{"compound": "Li₂PtIn(1 1 0) slab", "space_group": "F4̄3m", "method": "r2SCAN", "γ_surf [J m-2]": 0.9}
{"compound": "Sr₄Bi₃(3 1 0) slab", "space_group": "I4̄3d", "method": "r2SCAN", "γ_surf [J m-2]": 0.5}
{"compound": "ordered In₀.₈₇₅Al₀.₁₂₅As(3 3 1) slab", "space_group": "F4̄3m", "method": "r2SCAN+rVV10", "remark": "may be polar", "γ_surf [J m-2]": 0.9}
{"compound": "CeSb₂(0 0 1) slab", "space_group": "Cmce", "method": "r2SCAN+rVV10", "γ_surf [J m-2]": 0.9}
{"compound": "SrH(OH)", "space_group": "P2₁/m", "system": "(1 0 1) surface", "method": "r2SCAN", "γ_surf [J m-2]": 0.3}
{"compound": "Ti5GeSi2", "space_group": "I4/mcm", "system": "(103) surface", "method": "r2SCAN", "γ_surf [J m-2]": 2.1}
{"compound": "SrMg6In2", "space_group": "P4/mmm", "system": "(102) surface", "method": "r2SCAN", "γ_surf [J m-2]": 0.7}
{"compound": "rock-salt CaS(1 0 0) slab", "space_group": "Fm3̄m", "method": "r2SCAN+rVV10", "γ_surf [J m-2]": 0.6}
{"compound": "TaRu(2 1 1) slab", "space_group": "P4/mmm", "method": "r2SCAN", "γ_surf [J m-2]": 2.5}
{"compound": "La₃Au₃Bi₄(3 1 0) slab", "space_group": "I4̄3d", "method": "r2SCAN", "γ_surf [J m-2]": 0.8}
{"compound": "Cu₅Si₂(1 9 1) slab", "space_group": "Cmcm", "method": "r2SCAN", "γ_surf [J m-2]": 1.0}
{"compound": "MoTeSe(0001) slab", "space_group": "P3̄m1", "method": "r2SCAN+rVV10", "γ_surf [J m-2]": 0.2}
{"compound": "La₂Pt₄AlSi₃(1 0 0) slab", "space_group": "P4̄m2", "method": "r2SCAN", "γ_surf [J m-2]": 1.3}
{"compound": "ScNb₂Al₄(3 2 1) slab", "space_group": "I4/mmm", "method": "PBEsol", "γ_surf [J m-2]": 2.1}
{"compound": "Zr5TaC6", "space_group": "C2/m", "system": "(131) surface", "method": "r2SCAN", "γ_surf [J m-2]": 1.6}
{"compound": "Zr₆FeBi₂(101̄0) slab", "space_group": "P6̄2m", "system": "no spin", "method": "LDA", "γ_surf [J m-2]": 1.4}
{"compound": "Rh₃Cu₂Sb(101̄3) slab", "space_group": "P3̄m1", "method": "r2SCAN+rVV10", "γ_surf [J m-2]": 2.1}
{"compound": "WZn₃(2 1 0) slab", "space_group": "Pm3̄m", "method": "r2SCAN", "γ_surf [J m-2]": 2.2}
{"compound": "Ag2SnSeS2", "space_group": "Cmc21", "system": "(100) surface", "method": "r2SCAN+rVV10", "γ_surf [J m-2]": 0.3}
{"compound": "Sr₂Zn₂Al(1 1 2) slab", "space_group": "Immm", "method": "r2SCAN", "γ_surf [J m-2]": 0.7}
{"compound": "Ca₂ZnIrO₆(1 0 0) slab", "space_group": "P2₁/c", "method": "r2SCAN", "γ_surf [J m-2]": 1.1}
{"compound": "Bi₃NbO₇(0 1 1) slab", "space_group": "C222₁", "method": "r2SCAN", "γ_surf [J m-2]": 0.6}
{"compound": "In₄SiS₄(2 1 0) slab", "space_group": "Pa3̄", "method": "r2SCAN", "γ_surf [J m-2]": 0.7}
{"compound": "VAl(1 1 0) slab", "space_group": "Cmmm", "method": "r2SCAN", "γ_surf [J m-2]": 1.9}